Simulation summary

## InPb2TlS4 [Cmmm, #65]
DFT-HSE06 results
calculated bandgap energy: 0.69 eV

## BaHPO3 [R3m]
DD-r²SCANH with spin-orbit coupling results
calculated bandgap energy: 8.01 eV

## CaC2O2N2 [R-3, #148]
DFT-HSE06 results
calculated bandgap energy: 6.06 eV

## Na3AsS4 [Pmn21, #31], start: r²SCAN
GW (G₀W₀@r²SCAN) results
calculated bandgap energy: 4.59 eV

## Sc2Ba3O5Cl2 [I4/mmm, #139]
r²SCAN+rVV10 results
calculated bandgap energy: 4.18 eV

## Sn4CuLiTe5 [I-4, #82]
DFT-HSE06 results
calculated bandgap energy: 0.64 eV

## Sn2Ga5As7I2 [Imm2, #44]
r²SCAN+rVV10 results
calculated bandgap energy: 1.17 eV

## ZrSiI [P4/nmm]
r²SCAN+rVV10 results
calculated bandgap energy: 0.00 eV